Computed values

Crystal  Case  Functional  Remark  Result
H$_2$O$_2$/HCl-mediated oxidation of the Ge-Ge bond of GeH(GeH$_3$)(OH)-GeH$_3$ (cluster model for Ge) in water  nonconcerted oxidation, 3 additional explicit H₂O, 1 M preformed etchant complex  r2SCAN-D4/SMD//B3LYP-D4  this method missed its lab check; ωB97M-V's barriers for Ge and SiGe are far above those from measured etch rates  Gibbs energy of activation at 25 °C taken as the largest increase from the reactants or any preceding minimum 87.2 kJ/mol; log10 of the pseudo-first-order Eyring rate constant per bond in s⁻¹ at 25 °C and 1 mol/L preassociated etchant -2.5
reaction Ir(C2H4)2(Cp)* → Ir(cyclo[CCHCHCHCH])(C2H4)2* + H* on Ir(111) precovered with 5.6 CO per nm²  surface cell area 1.61 nm²  rev-vdW-DF2  -  transition-state C–H bond length for the bond being broken 1.52 Å; magnitude of the imaginary vibrational wavenumber at the saddle point, slab kept rigid 584 cm⁻¹; Bader charge on the adsorbate in the transition state (net) 0.31 e; ΔZPE‡ (forward) -0.17 eV